Q: What does rev-vdW-DF2 give for a single Nb-for-Al substitution in the surface plane of RuAl(110) with mixed Al/Ru termination (remark: this method missed its lab check on pure metals)?
A: The ΔE<sub>sub</sub> (Nb from Nb(s), Al to Al(s)) is 0.13 eV and the segregation energy relative to the equivalent site 4.2 Å below the surface (negative if this site is favored) is 0.32 eV.

Task: estimate the r²SCAN+rVV10 on rescaled rev-vdW-DF2 geometries result for TiN(100) with Hf in place of one N atom 4.3 Å below the surface (Hf does not stay on-site when relaxed) (remark: the same calculation in rev-vdW-DF2 missed its lab check on pure metals).
Answer: E<sub>f</sub>(Hf_N) with μ_Hf from bulk Hf and μ_N = E(NH<sub>3</sub>, g) − 3/2 E(H<sub>2</sub>) 11.89 eV

Q: What does r²SCAN+rVV10 on rescaled rev-vdW-DF2 geometries give for Zr substituting for one Co atom at a depth of 1.9 Å in Co/Si-terminated CoSi<sub>2</sub>(110) (Zr does not stay on-site when relaxed) (remark: the same calculation in rev-vdW-DF2 missed its lab check on pure metals; a host atom moved far off its site)?
A: The E<sub>f</sub>(Zr_Co) vs. solid Zr and FM bulk Co is 0.77 eV and the segregation energy relative to the equivalent site 3.8 Å below the surface (negative if this site is favored) is -1.27 eV.

Q: What does rev-vdW-DF2 give for the NiAl(100) slab with one Mo atom substituted at the Ni site 4.3 Å below its Al-terminated surface (remark: this method missed its lab check on pure metals; the clean slab may be magnetic)?
A: The E<sub>f</sub>(Mo_Ni) vs. solid Mo and FM bulk Ni is 1.91 eV.

Task: estimate the BEEF-vdW on rescaled rev-vdW-DF2 geometries result for Si/Ti-terminated C54-TiSi<sub>2</sub>(131) with one Ti atom at 2.8 Å depth replaced by In (axis convention a < b < c) (remark: the same calculation in rev-vdW-DF2 missed its lab check on pure metals).
Answer: formation energy of substitutional In at the Ti site relative to InH<sub>3</sub>(g) − 3/2 H<sub>2</sub>(g) and Ti(s) 2.11 eV and segregation energy relative to the equivalent site 4.6 Å below the surface (negative if this site is favored) 0.17 eV

Task: estimate the rev-vdW-DF2 result for Zr substituting for one Al atom at a depth of 2.1 Å in Al/Co-terminated CoAl(110) (remark: this method missed its lab check on pure metals).
Answer: ΔE<sub>sub</sub> (Zr from Zr(s), Al to Al(s)) 0.59 eV and segregation energy relative to the equivalent site 4.1 Å below the surface (negative if this site is favored) -0.28 eV

Task: estimate the RPBE on rescaled rev-vdW-DF2 geometries result for Nb in place of one Ir atom 2.3 Å below the Al/Ir-terminated IrAl(110) surface (remark: the same calculation in rev-vdW-DF2 missed its lab check on pure metals).
Answer: ΔE<sub>sub</sub> (Nb from Nb(s), Ir to Ir(s)) 1.55 eV and segregation energy relative to the equivalent site 4.4 Å below the surface (negative if this site is favored) -1.04 eV

Q: What does RPBE on r²SCAN geometries give for Nb_W in a-Ru<sub>46</sub>W<sub>28</sub>N<sub>26</sub> (arithmetic mean over sites) (remark: not checked against measurements; a learned potential made the glass; only 2 sites gave a value)?
A: The energy of substitution with Nb and W chemical potentials taken from the bulk elements is -1.16 eV.

Q: What does BEEF-vdW on rescaled rev-vdW-DF2 geometries give for substitutional Mg at the Si site 1.6 Å below the Ni/Si-terminated NiSi(010) surface (lattice parameters b < a < c) (remark: the same calculation in rev-vdW-DF2 missed its lab check on pure metals)?
A: The ΔE<sub>sub</sub> (Mg from Mg(s), Si to Si(s)) is 0.70 eV and the segregation energy relative to the equivalent site 5.0 Å below the surface (negative if this site is favored) is -0.02 eV.

Q: What does BEEF-vdW on rescaled rev-vdW-DF2 geometries give for H substituting for one Al atom at a depth of 2.2 Å in Al/Rh-terminated RhAl(110) (H at the side of the vacancy, vacancy formation included) (remark: the same calculation in rev-vdW-DF2 missed its lab check on pure metals)?
A: The substitution energy E<sub>sub</sub>, H on Al site, μ_H = ½ μ(H<sub>2</sub>, gas), μ_Al = μ(bulk Al) is 2.92 eV and the segregation energy relative to the equivalent site 4.3 Å below the surface (negative if this site is favored) is -0.01 eV.

Task: estimate the r²SCAN+rVV10 on rescaled rev-vdW-DF2 geometries result for the TaSi<sub>2</sub>(10-12) slab with one Pd atom substituted at the Ta site 0.8 Å below its Si-terminated surface (remark: the same calculation in rev-vdW-DF2 missed its lab check on pure metals).
Answer: ΔE<sub>sub</sub> (Pd from Pd(s), Ta to Ta(s)) 0.70 eV and segregation energy relative to the equivalent site 4.2 Å below the surface (negative if this site is favored) -1.39 eV

Task: estimate the rev-vdW-DF2 result for I in place of one Si atom 4.5 Å below the Mo/Si-terminated tetragonal MoSi2(110) surface (remark: this method missed its lab check on pure metals).
Answer: formation energy of substitutional I on the Si site relative to HI(g) − 1/2 H<sub>2</sub>(g) and Si(s) 4.26 eV

Q: What does PBEsol on r²SCAN geometries give for Nb_Ti in a-Ti<sub>42</sub>Si<sub>8</sub>N<sub>50</sub> (arithmetic mean over sites) (remark: not checked against measurements; a learned potential made the glass)?
A: The energy of substitution with Nb and Ti chemical potentials taken from the bulk elements is 1.09 eV.

Task: estimate the r²SCAN+rVV10 on rescaled rev-vdW-DF2 geometries result for Ir in place of one Rh atom 4.0 Å below the Rh(110) surface (remark: the same calculation in rev-vdW-DF2 missed its lab check on pure metals).
Answer: ΔE<sub>sub</sub> (Ir from Ir(s), Rh to Rh(s)) -0.07 eV and segregation energy relative to the equivalent site 5.2 Å below the surface (negative if this site is favored) -0.01 eV

Task: estimate the BEEF-vdW on rescaled rev-vdW-DF2 geometries result for Rh-substituted PtSi(011) (Si-terminated, one Si → Rh, site depth 5.1 Å) (lattice parameters b < a < c) (remark: the same calculation in rev-vdW-DF2 missed its lab check on pure metals).
Answer: ΔE<sub>sub</sub> (Rh from Rh(s), Si to Si(s)) 1.42 eV

Task: estimate the PBEsol on r²SCAN geometries result for V substituting for W in amorphous W<sub>64</sub>B<sub>20</sub>N<sub>16</sub> (arithmetic mean over sites) (remark: not checked against measurements; a learned potential made the glass).
Answer: energy of substitution with V and W chemical potentials taken from the bulk elements -0.85 eV